Calculated properties

crystal; case; theory; remark; result
Ir(111)/bcc Ta(110) CSL heterointerface containing Mn; solute on the most open Ir site, 0.77 nm² per solute atom, 6:5 surface-cell match, 19.5° rotation, Ta strain 0.8% and -1.3%; r2SCAN; "not checked against measurements; an idealized interface, with no sites tried inside the Ta"; segregation energy relative to a substitutional site in bulk Ir (negative = favorable segregation) 0.65 eV
Co at the Ir/α-Al2O3 coincidence phase boundary, (111) plane of Ir against the Al-terminated (0001) plane of α-Al2O3; on the most strongly compressed Ir site, 0.77 nm²/solute, 3:1 matched surface cells, rotated 30°, Al2O3 strained by -1.1%/-1.1%; r2SCAN; "not checked against measurements; an idealized interface, with no sites tried inside the Al2O3; the cell's two interfaces act on each other across the thin layer"; segregation energy relative to a substitutional site in bulk Ir (negative = favorable segregation) -0.42 eV
Zr at the coincidence interface of Ir(111) with O-terminated α-quartz SiO2(0001); one solute atom per 0.83 nm², matched at 13:4 surface cells, rotated by 13.9°, SiO2 strained by -0.4% and -0.4%; r2SCAN; "not checked against measurements; an idealized interface, with no sites tried inside the SiO2; the partner has distorted; may depend strongly on the coverage"; solute segregation energy to the lowest-energy site from a substitutional site in bulk Ir (negative if bound) -4.18 eV